{"compound": "Cu2Ni2Ru", "space_group": "R-3m, no. 166", "system": "(10-11) surface plane, 6.6 Å thin film", "method": "rev-vdW-DF2", "remark": "doubtful: it includes the strain energy of another functional's geometry", "surface energy [J/m²]": 2.38}
{"compound": "indium vanadate-I", "method": "HISS", "computed widest gap near the Fermi level [eV]": 5.418, "computed gap between filled and empty levels [eV]": 5.418}